Calculated properties

When the (100) surface of La2Cu2O5 in Pbam (10.8 Å film) is calculated with DFT-PBEsol, the density of states within about 0.2 eV of the Fermi level is 0.387 states/eV per atom. When LuPtSn in P-62m is calculated with DFT-HSE06, the density of states within about 0.2 eV of the Fermi level is 0.256 states/eV per atom. When SrPdAuSi<sub>2</sub> in I-4m2 is calculated with DFT-r2SCAN, the density of states within about 0.2 eV of the Fermi level is 0.416 states/eV per atom. We ran r2SCAN+rVV10 on a 2D form of CoPtSe<sub>4</sub> in P2/m (3 monolayers) and found that its density of states within about 0.2 eV of the Fermi level is 0.458 states/eV per atom. When the (0001) face of Au<sub>2</sub>AgZn<sub>4</sub> in R-3m (thickness t = 13.8 Å) is calculated with DFT-r2SCAN, the density of states within about 0.2 eV of the Fermi level is 0.271 states/eV per atom. When the (11-20) face of Nb<sub>4</sub>AlC<sub>2</sub>P in P-6m2 (thickness t = 7.9 Å) is calculated with r2SCAN+SOC, the density of states within about 0.2 eV of the Fermi level is 0.634 states/eV per atom. When the (10-10) face of Sc<sub>3</sub>Cu<sub>4</sub>Si<sub>2</sub> in P-62m (thickness t = 21.9 Å) is calculated with DFT-HSE06, the density of states within about 0.2 eV of the Fermi level is 0.357 states/eV per atom. We ran r2SCAN+SOC on Sc<sub>2</sub>Pd<sub>3</sub>Sn<sub>2</sub> in R3m and found that its density of states within about 0.2 eV of the Fermi level is 0.633 states/eV per atom. When MgNi<sub>2</sub>Al in Fm-3m is calculated with DFT-r2SCAN, the density of states within about 0.2 eV of the Fermi level is 0.564 states/eV per atom and the mean Fermi velocity is 5.768 10⁵ m/s. We ran BEEF-vdW on Pd<sub>3</sub>Cu in P6<sub>3</sub>/mmc and found that its density of states within about 0.2 eV of the Fermi level is 1.271 states/eV per atom. When the (11-20) face of Mn<sub>2</sub>AsSb in P-6m2 (thickness t = 7.5 Å) is calculated with DFT (LDA), the density of states within about 0.2 eV of the Fermi level is 0.706 states/eV per atom, the spin polarisation near the Fermi level is -14.23 % and the largest spin moment on one atom is 3.307 μB. When a slab cut parallel to the (110) plane of FeIr<sub>4</sub>Zn (thickness ≈ 8 Å, Mn substituted for the outermost Fe) is calculated with DFT-PBEsol, the density of states within about 0.2 eV of the Fermi level is 1.135 states/eV per atom, the spin polarisation near the Fermi level is 4.54 % and the largest spin moment on one atom is 3.252 μB. When the (110) face of TaRuCoGa in F-43m (thickness t = 8.5 Å) is calculated with HISS, the density of states within about 0.2 eV of the Fermi level is 0.244 states/eV per atom, the spin polarisation near the Fermi level is 48.43 % and the largest spin moment on one atom is 1.633 μB. When the (0001) surface of UPt3 in P63/mmc (7.4 Å film) is calculated with DFT-HSE06, the density of states within about 0.2 eV of the Fermi level is 0.100 states/eV per atom, the spin polarisation near the Fermi level is 4.89 % and the largest spin moment on one atom is 1.916 μB. We ran DFT-HSE06 on Ca3Mg2Al in P4/mmm and found that its density of states within about 0.2 eV of the Fermi level is 0.482 states/eV per atom. We ran r2SCAN+D3(BJ) on Pd<sub>5</sub>SnTe<sub>2</sub> in I4/mmm and found that its density of states within about 0.2 eV of the Fermi level is 0.358 states/eV per atom.